[TASK] O vacancy near the interface of HfO2/SiO2 on Si(001) (model 2), 0.3 Å into the amorphous HfO2 from interface 3, the second SiO2/HfO2 interface, bonded to 3 hafnium atoms (remark: one site in one model; one charge is only metastable; the glass itself may hold the carrier; the defect moves or rebonds away from this site; not converged with the cell's size; a lower structure may be missing; the same calculation in HSE06 missed its lab check): E_t − E_v (+2/0), Si = 1.85 eV
[HSE06 hybrid DFT] silicon vacancy (V_Si) in the vicinity of the Si(111)-Si3N4 interface, 1.7 Å into Si from interface 1, 4-fold Si-coordinated site (remark: one site in one model; a metastable level; the defect moves or rebonds away from this site; this method missed its lab check): E_t − E_v (+2/+1), Si = 0.13 eV, E_C − E_t (+2/+1, Si) = 1.00 eV, trap energy E_T − E_V for the +2/+1 transition, with respect to the a-Si3N4 valence band = 1.61 eV, trap depth below the conduction band of amorphous Si3N4, +2/+1 transition = 2.83 eV